[PBE] SnGeTe2 (Pm), (001) in-plane biaxial strain of +3%, no out-of-plane cell relaxation: mean distance to the nearest neighbour = 2.913 Å, shortest distance from Ge to its first shell of neighbours = 2.843 Å, longest distance from Ge to its first shell of neighbours = 2.899 Å
[PBEsol] LiZn (Pm-3m) (remark: doubtful): mean distance to the nearest neighbour = 2.636 Å, mean distance from the Zn site to its 8 nearest neighbours = 2.636 Å
[PBE] WMoO6 (Amm2), [010], [001] shear strain component = +1.12%: mean distance to the nearest neighbour = 1.786 Å, shortest distance from O to its first shell of neighbours = 1.724 Å, longest distance from O to its first shell of neighbours = 1.902 Å
[PBEsol] ScAuP (P-62m) (remark: doubtful): mean distance to the nearest neighbour = 2.541 Å
[PBE] InAlP2 (P3m1), on the lattice of GaAlP2: mean distance to the nearest neighbour = 2.341 Å, mean distance from the In site to its 4 nearest neighbours = 2.447 Å
[PBEsol] Sr2ZrRuO6 (I4/m), +2.4% axial strain along [001] at fixed cross-section: mean distance to the nearest neighbour = 2.126 Å, shortest distance from Zr to its first shell of neighbours = 2.066 Å, longest distance from Zr to its first shell of neighbours = 2.114 Å
[r2SCAN] Cu2Sb (P4/nmm), -1.5% uniaxial strain along [110], other dimensions held: mean distance to the nearest neighbour = 2.583 Å, shortest distance from Cu to its first shell of neighbours = 2.558 Å, longest distance from Cu to its first shell of neighbours = 2.836 Å
[PBEsol] SiPb (I-4m2), on the lattice of SiSn: mean distance to the nearest neighbour = 2.753 Å, mean distance from the Pb site to its 6 nearest neighbours = 2.832 Å
[PBEsol] IrPtSi2 (Pmc21), [010], [100] shear strain component = +5.4%: mean distance to the nearest neighbour = 2.389 Å, shortest distance from Si to its first shell of neighbours = 2.374 Å, longest distance from Si to its first shell of neighbours = 2.912 Å
[PBE] TaSiC2 (P63mc), +4.5% axial strain along [1-100] at fixed cross-section: mean distance to the nearest neighbour = 1.991 Å, shortest distance from Si to its first shell of neighbours = 1.963 Å, longest distance from Si to its first shell of neighbours = 2.015 Å
[PBEsol] YIn5N6 (P2/m), at the lattice parameters of YSc5N6: mean distance to the nearest neighbour = 2.249 Å, mean distance from the In site to its 6 nearest neighbours = 2.265 Å
[PBEsol] Hf3Ta3Al6C10 (P-3m1), at the lattice parameters of Hf3Zr3Al6C10: mean distance to the nearest neighbour = 2.125 Å, mean distance from the Ta site to its 6 nearest neighbours = 2.317 Å
[PBE] Cd2TeSe, sheet: mean distance to the nearest neighbour = 2.831 Å, height between the outermost atoms = 3.490 Å, lattice constant a = 4.044 Å, mean distance from the Cd site to its first shell of neighbours = 2.908 Å
[PBEsol] Sn3STe2 (I4/mmm), on the lattice of Pb3STe2: mean distance to the nearest neighbour = 3.019 Å, mean distance from the Sn site to its 6 nearest neighbours = 3.146 Å
[PBE] lithium scandium tetrafluoride (LiScF4) (R-3m), [0001], [1-100] shear strain component = +3%: mean distance to the nearest neighbour = 2.113 Å, shortest distance from F to its first shell of neighbours = 1.991 Å, longest distance from F to its first shell of neighbours = 2.614 Å
[PBE+D3(BJ)] WMo3S5Se3 (Pm), [010], [001] shear strain component = +4.5%: mean distance to the nearest neighbour = 2.429 Å, shortest distance from Mo to its first shell of neighbours = 2.395 Å, longest distance from Mo to its first shell of neighbours = 2.530 Å